Simulation summary

cation-anion co-doped m-ZrO₂ (P21/c), Al on 6.25% of cation sites, F on 3.12% of anion sites, fully relaxed, single Zr₃₀Al₂O₆₂F₂ SQS; DFT-LDA (remark: not checked against measurements); energy relative to the polar Pca21 phase -37.4 meV per formula unit
cyclo[CCH(O)CH₂CH₂CCHCH₂CH]* → CCHCH₂CHCCH₂CH₂CHO* on Ir(111); rev-vdW-DF2; C-C distance in the transition state (breaking bond) 2.09 Å; magnitude of the transition state's imaginary frequency (rigid slab) 517 cm-1; net Bader charge on the adsorbate in the transition state -0.73 e; zero-point correction to the forward barrier -0.08 eV
oxygen vacancy in amorphous In–Ga–Zn–O (In:Ga:Zn = 4:1:1), sample #3, 174 atoms; HSE06 (relaxed in HSE06) + transition-state theory with r²SCAN prefactors (remark: a learned potential made the glass; not checked against measurements); log10 of the defect's diffusivity in cm²/s (charge +2, at 100 °C) -16.1; log10 of the defect's diffusivity in cm²/s (charge +2, at 200 °C) -13.1; log10 of the defect's diffusivity in cm²/s (charge +2, at 300 °C) -11.3; log10 of the defect's diffusivity in cm²/s (charge +2, at 400 °C) -9.9
gaseous PMe2(NCO), name: (isocyanato)dimethylphosphine; ωB97M-V//ωB97X-D3(BJ); root-mean-square radius of the orbital emptied by vertical ionization 1.9 Å
orthorhombic (Pca2_1) ZrO₂(001) ferroelectric capacitor with Ir(111) electrodes at zero bias, 8 cation planes thick, fcc Ir strained to fit the film, abrupt single-domain model, polarization counted from cubic fluorite, at the interface that the polarization points away from; r²SCAN+rVV10 (remark: not checked against measurements; the electrode is strained by up to 6.2%; the film reconstructed here); areal density of contacts from the film's O to the electrode's Ir 7.5 per nm²; shortest length of contacts from the film's O to the electrode's Ir 1.97 Å; mean length of contacts from the film's O to the electrode's Ir 2.01 Å; areal density of contacts from the film's Zr to the electrode's Ir 22.5 per nm²; shortest length of contacts from the film's Zr to the electrode's Ir 3.12 Å; mean length of contacts from the film's Zr to the electrode's Ir 3.52 Å
freestanding ZrO₂ membrane with (101) faces and 5 cation layers, derived from the tetragonal P42/nmc polymorph, Miller indices referred to a 3.6 × 3.6 × 5.2 Å cell, 3 NH₃ adsorbed per 45 Å² surface cell on each side; r²SCAN+rVV10 (remark: not checked against measurements; it may have no barrier to the lower form; only metastable); spacing between cation layers 1 and 2 (counted from the surface, mean of both faces) 2.984 Å; spacing between cation layers 2 and 3 (counted from the surface, mean of both faces) 2.974 Å
isolated He⁰–Sc⁰ atom pair, most stable electronic state found within the spin-unrestricted approach; scalar-relativistic r²SCAN; expectation value of S² (0.6 Å apart) 3.75; expectation value of S² (0.7 Å apart) 3.75; expectation value of S² (0.8 Å apart) 0.77; expectation value of S² (0.9 Å apart) 0.77; expectation value of S² (1 Å apart) 0.81; expectation value of S² (1.1 Å apart) 0.89
Si-H bond cleavage in Si(GeH₃)(OH)₂-H (SiGe cluster model) by aqueous HF, extra explicit waters: 3, etchant: 1 M, mechanism: associative, path: alternative to the lowest found; ωB97M-V/C-PCM//B3LYP-D4 (remark: this method missed its lab check; a structure keeps a stray imaginary mode); Gibbs energy barrier at 25 °C (largest rise from the reactants or any minimum reached first) 75.9 kJ/mol
isolated Ga⁰–Tc⁰ atom pair, head-on approach along the lowest potential curve found, at the stated c.m. energy; scalar-relativistic ωB97M-V (remark: not checked against measurements); distance of closest approach (at 1 eV) 1.878 Å; distance of closest approach (at 3 eV) 1.771 Å; distance of closest approach (at 10 eV) 1.576 Å; distance of closest approach (at 30 eV) 1.351 Å; distance of closest approach (at 100 eV) 1.078 Å; distance of closest approach (at 300 eV) 0.837 Å
zircon-type ZrSiO₄, tungsten interstitial defect; r²SCAN with HSE06 band edges (remark: a lower state may be missing; spin-orbit coupling matters here, and is left out; less sure for a partly filled d or f shell; a charge may not be stable; the host's gap may be too narrow); transition level above valence band (0/-1) 5.24 eV; transition level below conduction band (0/-1) 1.20 eV; transition level above valence band (-1/-2) 5.28 eV; transition level below conduction band (-1/-2) 1.17 eV
CH₃CHCH₂N(CH₃)CH₃(a) → CH₃CCH₂N(CH₃)CH₃(a) + H(a) on NiSi(111)-Ni/Si; harmonic transition-state theory on RPBE//rev-vdW-DF2; log10 of the forward rate constant in s⁻¹ (200 °C) -1.3; log10 of the forward rate constant in s⁻¹ (300 °C) 1.2; log10 of the forward rate constant in s⁻¹ (400 °C) 3.0; log10 of the backward rate constant in s⁻¹ (300 °C, per site at unit coverages) 1.2
V_O near the m-HfO₂(001)/a-SiO₂ interface, 2.2 Å into the amorphous SiO2 from interface 1, total charge 0, reaction: Si-Si + H2 → Si-H + H-Si; r2SCAN meta-GGA (remark: one path at one site in one model; an end point may not be fully relaxed; may include a change elsewhere in the stack; not checked against measurements); energy of the initial state relative to the neutral site alone and H2 in the gas -0.03 eV